Simulation summary

HISS gives oxygen interstitial near the heterointerface of an amorphous Al₂O₃ film on amorphous SiO₂ (0.9 Å from interface 2 on the amorphous Al₂O₃ side, Fermi level at the a-Al₂O₃ VBM, O₂ molecules as reference, 4 Al neighbours (q = +2), 4 Al neighbours (q = -2)) (remark: one site in one model; the defect moves or rebonds away from this site; not checked against measurements) a formation energy (charge 0) of 1.07 eV and a formation energy (charge -2) of 5.12 eV.
HSE06 gives a Co-for-Hf substitution (Co_Hf) in ZrHfO₄ (Pc) (polar orthorhombic phase, Hf and Zr in alternate (001) planes, charge -2, spin 3/2, about C1 symmetry, nucleus: Zr with 7 O at 1.98 to 2.29 Å, 3.6 Å from the atom with the most spin) (remark: hardly checked against measurements for such a metal; the isotropic part is numerically unsure by about 3 MHz; the isotropic part lacks core polarization) a principal ⁹¹Zr hyperfine value (smallest in size) of -0.19 MHz, a principal ⁹¹Zr hyperfine value (middle in size) of -0.59 MHz and a principal ⁹¹Zr hyperfine value (largest in size) of -0.87 MHz.
r²SCAN+rVV10 gives the etch step (*Si)SiF3 + Br(g) → *Si• + SiBrF3(g) (Br• breaking the last Si-Si back bond; once the site has reacted with 2 F2) on Si(110) terminated with one F per outermost Si atom (periodic surface cell, 1.25 nm² in area) a zero-point correction to the activation barrier (from the adsorbed state) of -0.02 eV.
DD-PBE0 on HSE06 geometries predicts that In on Ga's site next to a vacancy of Ga in wurtzite GaN (P63mc) (charge -2, spin 1/2, about Cs symmetry, nucleus: Ga with 4 N at 1.93 to 1.96 Å, 3.02 Å from the atom with the most spin) has a quadrupole coupling eQVzz/h of ⁶⁹Ga of -5.04 MHz and a net spin on the atom (in its Voronoi cell) of -0.002 electrons.
r2SCAN predicts that the 11 O atoms (those within 4 Å of the defect) at an O vacancy (charge +2; the missing O was bonded to 2 Ga and 1 Zn; nearest metals Ga at 1.8 Å, Zn at 1.9 Å, Ga at 2.7 Å, In at 3.1 Å and Zn at 3.1 Å) in amorphous In-Ga-Zn oxide (In:Ga:Zn = 1:3:6) (remark: not checked against measurements; a learned potential made the glass; without the cell's charged background, about 0.2 eV higher per unit of positive charge) has a mean initial-state O 1s binding-energy shift (relative to the same atoms without the defect) of -0.07 eV.
r2SCAN gives an O atom (bonded to 4 Ga; to 3 Ga without the defect; 2.88 Å from the defect) at an O vacancy holding two H (charge +2; as one H on metal and a hydroxyl; the missing O was bonded to 3 Ga; nearest metals Ga at 1.8 Å, Ga at 1.8 Å, Ga at 2.3 Å, Ga at 2.9 Å and Ga at 3.3 Å) in amorphous Ga2O3 (remark: not checked against measurements; a learned potential made the glass; without the cell's charged background, about 0.2 eV higher per unit of positive charge; with the core hole its sign may differ) an initial-state O 1s binding-energy shift (relative to its element's mean in the defect-free film) of -0.01 eV and an initial-state O 1s binding-energy shift (relative to the same atom without the defect) of 0.59 eV.
rev-vdW-DF2 predicts that a single tungsten adatom on a free-standing 2H-WSe₂ monolayer compressed biaxially by 2% (remark: the same atoms are lower as another defect; not checked against measurements) has a formation energy when neutral (from bcc W) of 7.47 eV, a formation energy when neutral (W-rich) of 7.47 eV and a formation energy when neutral (Se-rich) of 8.91 eV.
PBEsol on r²SCAN geometries gives interstitially incorporated Ge in H-containing amorphous SiOCN (11% H) (net charge 0, mean of per-cell minimum-energy sites) (remark: not checked against measurements; the glass is a bond-switching model) a solution energy (against bulk Ge) of 1.48 eV and a solution energy (against a free Ge atom) of -2.67 eV.
HSE06-D3(BJ) on r²SCAN+rVV10 geometries gives a single H₂ molecule on suspended 1H-MoSe₂ monolayer with one upper-face Se vacancy (V_Se) (remark: r2SCAN+rVV10 missed its lab check on the few such cases measured; the molecule can also react with the sheet) an adsorption energy (in its physisorption well on the upper side, negative if bound) of -0.119 eV.
r²SCAN+rVV10 gives the reaction Al-O + HBr → Al-Br + H-O of one molecule with one Al-O bond in glassy Al₃O₃N (at one 1.84 Å bond picked as typical, with the attacked Al bonded to 4 O and 1 N, and the leaving O to 3 Al at angles of 95° and 122° to the bond, in the product) (remark: a learned potential made the glass; other bonds change too; the attacked bond doesn't fully break) a distance from the attacked Al to the leaving O of 2.00 Å, a distance from the attacked Al to the molecule's Br of 2.61 Å, a distance from the molecule's Br to the transferred H of 2.70 Å and a distance from the leaving O to the transferred H of 0.99 Å.
DD-PBE0 on HSE06 geometries predicts that C on O's site next to C on O's site in HfO2 (Pca21) (charge -1, spin 1/2, on the O site with 4 Hf at a mean 2.18 Å and the O site with 4 Hf at a mean 2.18 Å, about C1 symmetry, nucleus: Hf with 6 O at 2.05 to 2.27 Å and 1 C at 2.33 Å, 3.56 Å from the atom with the most spin) (remark: the electron may be partly the host's own) has a net spin on the atom (in its Voronoi cell) of 0.053 electrons.
r²SCAN on HSE06 geometries gives a Ru-for-Al substitution (Ru_Al) in wurtzite AlN (P6₃mc) (charge -2, spin 3/2, about C3v symmetry, nucleus: Al with 4 N at 1.82 to 1.91 Å, 3.27 Å from the atom with the most spin, mean of 3 alike) a quadrupole coupling eQVzz/h of ²⁷Al of -5.39 MHz and a net spin on the atom (in its Voronoi cell) of 0.009 electrons.
PBEsol gives HfO₂ + 12.5 at.% Ce (cation basis), orthorhombic Pbca, antipolar (coherent with the (001) plane of the polar phase at -2% biaxial strain, in its own most stable orientation, one SQS supercell (Hf₂₈Ce₄O₆₄)) (remark: not checked against measurements) an energy relative to the polar Pca21 film of -34.5 meV per formula unit.
LAK on r²SCAN geometries predicts that an O atom (bonded to 3 Ga at 1.89 to 1.92 Å) (the lower in coupling of 2 such) in amorphous gallium-zinc oxide (5:1 Ga:Zn) (quenched sample no. 5, free of defects) (remark: such values missed their lab check; a learned potential made the glass) has a quadrupole coupling C_Q of ¹⁷O of 4.24 MHz.
PBEsol at r²SCAN's lattice gives a defect pair of a N-for-O substitution and a Si-for-La substitution (N_O–Si_La) in A-type La₂O₃ (charge -2, at a 6-fold site of O, C1 but nearly Cs symmetry, local vibrational mode: the 2nd highest of 3, mainly a stretch of O-Si) (remark: its lab check passed, but had no case like this) a harmonic wavenumber of 577 cm-1.
rev-vdW-DF2 gives the band of the umbrella of CH3 bonded to Si (3 modes per cell) at the reacting site after the step SiMe3(NMe2) → SiMe3* + NMe2* on uncovered (110) face of copper (computational cell 1.1 nm² in area) (remark: not checked against measurements; the product may have lower forms) an infrared intensity (per cell, field normal to the surface) of 0.2 km/mol.